{"compound": "amorphous In-Ga-Zn oxide (In:Ga:Zn = 2:1:3)", "system": "O atom (bonded to 4 Zn; 3.47 Å from the defect) at an O vacancy (charge 0; the missing O was bonded to 1 Ga and 2 Zn; nearest metals Ga at 1.4 Å, Zn at 1.5 Å, Zn at 2.1 Å, Zn at 3.1 Å and In at 3.5 Å)", "method": "DFT-r2SCAN", "remark": "not checked against measurements; a learned potential made the glass; with the core hole its sign may differ", "O 1s XPS binding energy shift (initial-state approximation) referenced to the mean of all O sites in the defect-free film [eV]": -0.27, "initial-state oxygen 1s core-electron binding energy minus that of the same atom without the defect [eV]": -0.01}
{"compound": "indium zinc oxide (amorphous, 1 In per 2 Zn)", "system": "O atom (bonded to 2 In and 2 Zn at 1.92 to 2.21 Å), defect-free, quenched sample 7", "method": "HSE06 on r2SCAN geometries", "remark": "such values missed their lab check; a learned potential made the glass", "¹⁷O C_Q [MHz]": -1.31}
{"compound": "transition state for diffusion of O into the Si/Ti-terminated C54-TiSi2(131) surface", "system": "axes a < b < c, 1.4 O atoms/nm², between its most stable site on the surface and that up to 2.15 Å deep", "method": "rev-vdW-DF2", "vertical offset of O above the highest atoms of the clean substrate [Å]": -0.25, "distance between O and the closest Si atom [Å]": 1.73, "distance between O and the closest Ti atom [Å]": 2.06, "Bader charge of the oxygen atom [e]": -1.44}
{"compound": "indium zinc oxide (amorphous, 1 In per 1 Zn)", "system": "In atom (bonded to 6 O; 3.44 Å from the defect) at an O vacancy with one H 2.3 Å away (charge -1; as H on metal; the missing O was bonded to 1 In and 3 Zn; the metals nearest to the vacant site are In at 1.5 Å, Zn at 1.7 Å, Zn at 1.9 Å, Zn at 2.4 Å and Zn at 3.4 Å)", "method": "DFT-r2SCAN", "remark": "such values missed their lab check, which had only other elements; a learned potential made the glass; it may ionize in a larger cell; metals trap two of the electrons, and in HSE06 such forms are almost never as stable as charge +1", "¹¹⁵In quadrupolar coupling constant C_Q [MHz]": 254, "EFG tensor asymmetry": 0.37}